{"formula": "PtNi2Al", "sg": "I-4m2", "xc": "HSE", "mean density of states in a window of roughly ±0.2 eV centred on E_F [states/eV per atom]": 0.282, "spin polarization ratio near the Fermi energy [%]": -13.31, "highest spin moment of any atom [μ_B]": 1.024}
{"formula": "Ti3Mg5", "sg": "Pmmm", "case": "fixed Ti3In5 cell", "xc": "HSE", "mean density of states in a window of roughly ±0.2 eV centred on E_F [states/eV per atom]": 0.468, "spin polarization ratio near the Fermi energy [%]": -21.96, "highest spin moment of any atom [μ_B]": 1.509}
{"formula": "LaMo2Si2C", "sg": "P4/mmm", "xc": "PBEsol+SOC", "mean density of states in a window of roughly ±0.2 eV centred on E_F [states/eV per atom]": 0.508}
{"formula": "Ti5Nb", "sg": "P-62m", "xc": "optB88-vdW", "mean density of states in a window of roughly ±0.2 eV centred on E_F [states/eV per atom]": 1.588}
{"formula": "LaSc2InN4", "sg": "P4/mmm", "xc": "LDA (VWN)", "mean density of states in a window of roughly ±0.2 eV centred on E_F [states/eV per atom]": 0.169}
{"formula": "BaZnCu", "sg": "P-6m2", "xc": "r²SCAN", "mean density of states in a window of roughly ±0.2 eV centred on E_F [states/eV per atom]": 0.661, "mean carrier speed at the Fermi energy [10⁵ m/s]": 5.252, "directionally averaged bare plasma frequency [eV]": 4.831, "ħω_p,ab [eV]": 5.187, "intraband plasma energy for polarisation parallel to the c axis [eV]": 4.027, "bulk resistivity × MFP, directional mean [10⁻¹⁶ Ω m²]": 14.13}
{"formula": "ordered Hf0.5Ti0.5Rh3", "sg": "P4/mmm", "xc": "HSE", "mean density of states in a window of roughly ±0.2 eV centred on E_F [states/eV per atom]": 0.601}
{"formula": "ScTiCu4GeAl", "sg": "P4/mmm", "xc": "AM05", "mean density of states in a window of roughly ±0.2 eV centred on E_F [states/eV per atom]": 0.355}
{"formula": "LaPtGe2Sn", "sg": "I4mm", "xc": "HSE", "mean density of states in a window of roughly ±0.2 eV centred on E_F [states/eV per atom]": 0.232}
{"formula": "Ni2Al", "sg": "Cmc2_1", "xc": "r²SCAN", "mean density of states in a window of roughly ±0.2 eV centred on E_F [states/eV per atom]": 0.719}
{"formula": "MgZn6In", "sg": "P-6m2", "xc": "LDA", "mean density of states in a window of roughly ±0.2 eV centred on E_F [states/eV per atom]": 0.327}
{"formula": "Mg2GaSn", "sg": "I4/mmm", "xc": "r2SCAN+D3(BJ)", "mean density of states in a window of roughly ±0.2 eV centred on E_F [states/eV per atom]": 0.410, "mean carrier speed at the Fermi energy [10⁵ m/s]": 12.25}
{"formula": "Sr2NiCu", "sg": "R3m", "xc": "HSE", "mean density of states in a window of roughly ±0.2 eV centred on E_F [states/eV per atom]": 0.671}
{"formula": "NbIrCoAl", "sg": "F-43m", "xc": "optB86b-vdW+SOC", "mean density of states in a window of roughly ±0.2 eV centred on E_F [states/eV per atom]": 0.322, "highest spin moment of any atom [μ_B]": 1.485, "maximum magnitude of the site-projected orbital moment [μ_B]": 0.027}
{"formula": "Ti2CuAg3", "sg": "P-6m2", "case": "+1.5% (11-20) biaxial strain", "xc": "optB88-vdW", "mean density of states in a window of roughly ±0.2 eV centred on E_F [states/eV per atom]": 0.840, "energy difference ΔE with respect to the unstrained lattice [meV per atom]": 3.606, "mean in-plane stress σ_∥ (positive = tensile) [GPa]": 2.432}
{"formula": "TiNi6In", "sg": "P4/mmm", "xc": "SCAN", "mean density of states in a window of roughly ±0.2 eV centred on E_F [states/eV per atom]": 0.821}
{"formula": "NiCuN", "sg": "P4/nmm", "case": "pressure: 12 GPa", "xc": "LDA", "mean density of states in a window of roughly ±0.2 eV centred on E_F [states/eV per atom]": 0.506}
{"formula": "MoAs2 (molybdenum diarsenide)", "sg": "C2/m", "case": "+1.6% (001) biaxial strain", "xc": "HSE", "mean density of states in a window of roughly ±0.2 eV centred on E_F [states/eV per atom]": 0.217, "energy difference ΔE with respect to the unstrained lattice [meV per atom]": 8.481, "mean in-plane stress σ_∥ (positive = tensile) [GPa]": 5.029}
{"formula": "ordered Zr3Mo0.5W1.5", "sg": "Amm2", "xc": "rev-vdW-DF2", "mean density of states in a window of roughly ±0.2 eV centred on E_F [states/eV per atom]": 1.461}
{"formula": "Ge6SiC", "sg": "P3m1", "case": "-1.5% (0001) biaxial strain", "xc": "HISS", "mean density of states in a window of roughly ±0.2 eV centred on E_F [states/eV per atom]": 0.040, "energy difference ΔE with respect to the unstrained lattice [meV per atom]": 6.187, "mean in-plane stress σ_∥ (positive = tensile) [GPa]": -3.524}
{"formula": "Co2AlSi2", "sg": "P-3m1", "case": "+1% (0001) biaxial strain", "xc": "GGA-PBEsol", "mean density of states in a window of roughly ±0.2 eV centred on E_F [states/eV per atom]": 0.308, "energy difference ΔE with respect to the unstrained lattice [meV per atom]": 2.804, "mean in-plane stress σ_∥ (positive = tensile) [GPa]": 3.626}
{"formula": "1T-vanadium disulfide", "case": "ε = +2.4% along [11-20], all other strain components zero", "xc": "rVV10", "mean density of states in a window of roughly ±0.2 eV centred on E_F [states/eV per atom]": 0.519, "mean carrier speed at the Fermi energy [10⁵ m/s]": 2.772, "spin polarization ratio near the Fermi energy [%]": 5.62, "highest spin moment of any atom [μ_B]": 0.699, "energy difference ΔE with respect to the unstrained lattice [meV per atom]": 3.917, "uniaxial normal stress (compression negative) [GPa]": 2.962}
{"formula": "Zn2Ge", "sg": "Fm-3m", "case": "fixed Zn2Si cell", "xc": "MS-B86bl", "mean density of states in a window of roughly ±0.2 eV centred on E_F [states/eV per atom]": 0.195, "mean carrier speed at the Fermi energy [10⁵ m/s]": 10.61}
{"formula": "Zn5GaSn", "sg": "P4/mmm", "xc": "GGA-PBEsol", "mean density of states in a window of roughly ±0.2 eV centred on E_F [states/eV per atom]": 0.330}
{"formula": "PdPt2Bi2", "sg": "R-3m", "case": "+1% (0001) biaxial strain", "xc": "HSE", "mean density of states in a window of roughly ±0.2 eV centred on E_F [states/eV per atom]": 0.340, "energy difference ΔE with respect to the unstrained lattice [meV per atom]": 2.208, "mean in-plane stress σ_∥ (positive = tensile) [GPa]": 1.667}
{"formula": "W3Se4Te2", "sg": "P-3m1", "case": "on the lattice of Zr3Se4Te2", "xc": "rev-vdW-DF2", "mean density of states in a window of roughly ±0.2 eV centred on E_F [states/eV per atom]": 0.592}
{"formula": "MoB (molybdenum monoboride)", "sg": "I4_1/amd", "xc": "GGA-PBEsol", "mean density of states in a window of roughly ±0.2 eV centred on E_F [states/eV per atom]": 0.333}
{"formula": "Ru7Rh", "sg": "Cmm2", "xc": "TM", "mean density of states in a window of roughly ±0.2 eV centred on E_F [states/eV per atom]": 0.840}
{"formula": "B20 PtAl", "case": "+3.6% [111] uniaxial strain", "xc": "LDA", "mean density of states in a window of roughly ±0.2 eV centred on E_F [states/eV per atom]": 0.216}
{"formula": "Ti2VPt", "sg": "P4/mmm", "xc": "LDA", "mean density of states in a window of roughly ±0.2 eV centred on E_F [states/eV per atom]": 0.807, "mean carrier speed at the Fermi energy [10⁵ m/s]": 3.601}
{"formula": "Sr3InO", "sg": "Pm-3m", "xc": "vdW-DF3-opt2", "mean density of states in a window of roughly ±0.2 eV centred on E_F [states/eV per atom]": 0.978}
{"formula": "D022 NbAl3", "sg": "I4/mmm", "xc": "HSE", "mean density of states in a window of roughly ±0.2 eV centred on E_F [states/eV per atom]": 0.072}